Task: estimate the r2SCAN-L result for cadmium incorporated on the copper sublattice (Cd<sub>Cu</sub>) in Cu<sub>2</sub>Al<sub>3</sub> (P-3m1, no. 164) (on 1 of 12 sublattice sites).
Answer: substitution energy E<sub>sub</sub> 2.09 eV

Q: What does r2SCAN+D4 give for Ga substituting for Zn (site 5 of 5) in Mg3Zn5S5Te3 (P3m1) (1 in 15)?
A: The substitution energy E<sub>sub</sub> is 1.30 eV.

Task: estimate the MACE-MPA-0 (machine-learned potential) result for gallium incorporated on the indium sublattice (Ga<sub>In</sub>) in Np<sub>2</sub>Ni<sub>2</sub>In (P4/mbm, no. 127) (on 1 of 6 sublattice sites) (remark: not the ground state).
Answer: substitution energy E<sub>sub</sub> -0.39 eV

Q: What does HSE06 give for Ga substituting for Ge (site 1 of 3) in Ge3Si3C4 (Imm2) (1 in 15)?
A: The substitution energy E<sub>sub</sub> is -0.98 eV.

Task: estimate the PET-OMat-S (machine-learned potential) result for tungsten incorporated on the tantalum sublattice (W<sub>Ta</sub>) in Ta<sub>4</sub>V<sub>3</sub>Rh (P4/mmm, no. 123) (on 1 of 16 sublattice sites).
Answer: substitution energy E<sub>sub</sub> 0.18 eV

Q: What does PBEsol give for hydrogen incorporated on the oxygen sublattice (H<sub>O</sub>) (2-fold site) in Rb<sub>3</sub>NaW<sub>2</sub>O<sub>8</sub> (P-3m1, no. 164) (on 1 of 16 sublattice sites)?
A: The substitution energy E<sub>sub</sub> is 5.04 eV.

Q: What does HSE06 give for zinc incorporated on the copper sublattice (Zn<sub>Cu</sub>) (next to 10 Co and 2 Cu) in Co<sub>3</sub>Cu<sub>2</sub> (Cm, no. 8) (on 1 of 12 sublattice sites) (remark: doubtful: it includes the strain energy of another functional's geometry)?
A: The substitution energy E<sub>sub</sub> is -0.43 eV.

Task: estimate the SG4 result for indium incorporated on the palladium sublattice (In<sub>Pd</sub>) in BaPdRhGe<sub>2</sub> (I-4m2, no. 119) (on 1 of 5 sublattice sites) (remark: doubtful: it includes the strain energy of another functional's geometry).
Answer: substitution energy E<sub>sub</sub> 1.50 eV

Task: estimate the r²SCAN result for lead incorporated on the vanadium sublattice (Pb<sub>V</sub>) in VCo<sub>3</sub> (Pm-3m, no. 221) (on 1 of 8 sublattice sites).
Answer: substitution energy E<sub>sub</sub> 3.22 eV

Task: estimate the PBEsol result for F substituting for O (2-fold site) in Ba5V5O14 (P-3m1) (1 in 14) (remark: doubtful).
Answer: substitution energy E<sub>sub</sub> 0.37 eV

Task: estimate the MACE-MPA-0 (machine-learned potential) result for zinc incorporated on the cadmium sublattice (Zn<sub>Cd</sub>) in YbCdGe (P31m, no. 157) (on 1 of 9 sublattice sites).
Answer: substitution energy E<sub>sub</sub> -0.01 eV

Q: What does PBEsol give for aluminum incorporated on the zirconium sublattice (Al<sub>Zr</sub>) in AlB2-type ZrB<sub>2</sub> (on 1 of 8 sublattice sites)?
A: The substitution energy E<sub>sub</sub> is 3.70 eV.